Simulation summary

We ran r2SCAN on the 99Ru Mössbauer effect in CaCu3Ru4O12 [Im-3] and found that its δ(Ru) relative to metallic Ru is -0.35 mm/s, its eQV_zz(Ru) is 0.05 mm/s, its Vzz at the Ru nucleus is 0.60 ×10²¹ V/m² and its ruthenium electric field gradient (EFG) asymmetry parameter is 0.00. We ran r2SCAN on the 99Ru Mössbauer effect in filled skutterudite SrRu4Sb12 and found that its δ(Ru) relative to metallic Ru is -0.52 mm/s, its eQV_zz(Ru) is 0.42 mm/s, its Vzz at the Ru nucleus is 5.48 ×10²¹ V/m² and its ruthenium electric field gradient (EFG) asymmetry parameter is 0.00. When the 99Ru Mössbauer effect in Na3Li2RuO6 [C2/m] is calculated with r2SCAN, the δ(Ru) relative to metallic Ru is 0.54 mm/s, the eQV_zz(Ru) is -0.32 mm/s, the Vzz at the Ru nucleus is -4.12 ×10²¹ V/m² and the ruthenium electric field gradient (EFG) asymmetry parameter is 0.73. When the 99Ru Mössbauer effect in Ru2Rh5Pt5 [C2/m] is calculated with r2SCAN, the δ(Ru) relative to metallic Ru is -0.26 mm/s, the eQV_zz(Ru) is 0.10 mm/s, the Vzz at the Ru nucleus is 1.30 ×10²¹ V/m² and the ruthenium electric field gradient (EFG) asymmetry parameter is 0.98. When the 99Ru Mössbauer spectrum of RuIrZn6 [Pmm2] is calculated with r2SCAN, the δ(Ru) relative to metallic Ru is -0.55 mm/s, the eQV_zz(Ru) is -0.15 mm/s, the Vzz at the Ru nucleus is -1.97 ×10²¹ V/m² and the ruthenium electric field gradient (EFG) asymmetry parameter is 0.56. We ran r2SCAN on the 99Ru Mössbauer effect in La11Ru3C18 [R-3] and found that its δ(Ru) relative to metallic Ru is 0.06 mm/s, its eQV_zz(Ru) is 1.14 mm/s, its Vzz at the Ru nucleus is 14.7 ×10²¹ V/m² and its ruthenium electric field gradient (EFG) asymmetry parameter is 0.26. When the 99Ru Mössbauer effect in Zr4Fe3Ru [P4/mmm] is calculated with r2SCAN, the δ(Ru) relative to metallic Ru is -0.01 mm/s and the eQV_zz(Ru) is 0.02 mm/s. We ran r2SCAN on the 99Ru Mössbauer spectrum of Cr5Co6Ru [Cmmm] and found that its δ(Ru) relative to metallic Ru is 0.08 mm/s, its eQV_zz(Ru) is 0.04 mm/s, its Vzz at the Ru nucleus is 0.52 ×10²¹ V/m² and its ruthenium electric field gradient (EFG) asymmetry parameter is 0.55. We ran r2SCAN on the 99Ru Mössbauer spectrum of TaFe2Ru [P4mm] and found that its δ(Ru) relative to metallic Ru is -0.07 mm/s, its eQV_zz(Ru) is -0.21 mm/s, its Vzz at the Ru nucleus is -2.77 ×10²¹ V/m² and its ruthenium electric field gradient (EFG) asymmetry parameter is 0.00. We ran r2SCAN on the 99Ru Mössbauer effect in SmRu2Si2 [I4/mmm] and found that its δ(Ru) relative to metallic Ru is -0.29 mm/s, its eQV_zz(Ru) is 0.46 mm/s, its Vzz at the Ru nucleus is 5.99 ×10²¹ V/m² and its ruthenium electric field gradient (EFG) asymmetry parameter is 0.00. We ran r2SCAN on the 99Ru Mössbauer spectrum of MnRu2Rh9 [P-1] and found that its δ(Ru) relative to metallic Ru is -0.02 mm/s, its eQV_zz(Ru) is 0.10 mm/s, its Vzz at the Ru nucleus is 1.32 ×10²¹ V/m² and its ruthenium electric field gradient (EFG) asymmetry parameter is 0.78. When the 99Ru Mössbauer effect in La6RuGa2 [P-62m] is calculated with r2SCAN, the δ(Ru) relative to metallic Ru is 0.10 mm/s, the eQV_zz(Ru) is -0.12 mm/s, the Vzz at the Ru nucleus is -1.57 ×10²¹ V/m² and the ruthenium electric field gradient (EFG) asymmetry parameter is 0.00. We ran r2SCAN on the 99Ru Mössbauer effect in W2Ru6B [Fm-3m] and found that its δ(Ru) relative to metallic Ru is -0.03 mm/s, its eQV_zz(Ru) is -0.35 mm/s, its Vzz at the Ru nucleus is -4.50 ×10²¹ V/m² and its ruthenium electric field gradient (EFG) asymmetry parameter is 0.00. We ran r2SCAN on the 99Ru Mössbauer effect in ScHfRu2 [P4/mmm] and found that its δ(Ru) relative to metallic Ru is -0.10 mm/s, its eQV_zz(Ru) is -0.01 mm/s, its Vzz at the Ru nucleus is -0.106 ×10²¹ V/m² and its ruthenium electric field gradient (EFG) asymmetry parameter is 0.00. When the 99Ru Mössbauer spectrum of FeRuRh6 [P4/mmm] is calculated with r2SCAN, the δ(Ru) relative to metallic Ru is -0.06 mm/s, the eQV_zz(Ru) is 0.22 mm/s, the Vzz at the Ru nucleus is 2.83 ×10²¹ V/m² and the ruthenium electric field gradient (EFG) asymmetry parameter is 0.00. We ran r2SCAN on the 99Ru Mössbauer effect in MgNbRuRh [F-43m] and found that its δ(Ru) relative to metallic Ru is -0.20 mm/s and its eQV_zz(Ru) is 0.00 mm/s. We ran r2SCAN on the 99Ru Mössbauer effect in Ba2RuIrO6 [R-3m] and found that its δ(Ru) relative to metallic Ru is -0.24 mm/s, its eQV_zz(Ru) is -0.04 mm/s, its Vzz at the Ru nucleus is -0.55 ×10²¹ V/m² and its ruthenium electric field gradient (EFG) asymmetry parameter is 0.00. We ran r2SCAN on the 99Ru Mössbauer spectrum of Y2RuAg2 [I4/mmm] and found that its δ(Ru) relative to metallic Ru is -0.15 mm/s, its eQV_zz(Ru) is 0.12 mm/s, its Vzz at the Ru nucleus is 1.57 ×10²¹ V/m² and its ruthenium electric field gradient (EFG) asymmetry parameter is 0.00. We ran r2SCAN on the 99Ru Mössbauer effect in Y2MnRuSi2 [P-4m2] and found that its δ(Ru) relative to metallic Ru is -0.25 mm/s, its eQV_zz(Ru) is -0.15 mm/s, its Vzz at the Ru nucleus is -1.96 ×10²¹ V/m² and its ruthenium electric field gradient (EFG) asymmetry parameter is 0.00. We ran r2SCAN+rVV10 on the 99Ru Mössbauer effect in BaRuCl6 [C2/c] and found that its δ(Ru) relative to metallic Ru is -0.38 mm/s, its eQV_zz(Ru) is 1.31 mm/s, its Vzz at the Ru nucleus is 16.8 ×10²¹ V/m² and its ruthenium electric field gradient (EFG) asymmetry parameter is 0.09. We ran r2SCAN on the 99Ru Mössbauer spectrum of CeRuAsO [P4/nmm] and found that its δ(Ru) relative to metallic Ru is -0.49 mm/s, its eQV_zz(Ru) is 0.41 mm/s, its Vzz at the Ru nucleus is 5.30 ×10²¹ V/m² and its ruthenium electric field gradient (EFG) asymmetry parameter is 0.00. When the 99Ru Mössbauer spectrum of LiTl2RuCl6 [P-3m1] is calculated with r2SCAN+rVV10, the δ(Ru) relative to metallic Ru is -0.63 mm/s, the eQV_zz(Ru) is 1.27 mm/s, the Vzz at the Ru nucleus is 16.4 ×10²¹ V/m² and the ruthenium electric field gradient (EFG) asymmetry parameter is 0.93. We ran r2SCAN on the 99Ru Mössbauer effect in Fe3Ni12Ru [P4/mmm] and found that its δ(Ru) relative to metallic Ru is -0.06 mm/s, its eQV_zz(Ru) is 0.04 mm/s, its Vzz at the Ru nucleus is 0.48 ×10²¹ V/m² and its ruthenium electric field gradient (EFG) asymmetry parameter is 0.00. We ran r2SCAN on the 99Ru Mössbauer spectrum of TiMnRuSn [I-4m2] and found that its δ(Ru) relative to metallic Ru is -0.38 mm/s, its eQV_zz(Ru) is 0.01 mm/s, its Vzz at the Ru nucleus is 0.068 ×10²¹ V/m² and its ruthenium electric field gradient (EFG) asymmetry parameter is 0.00.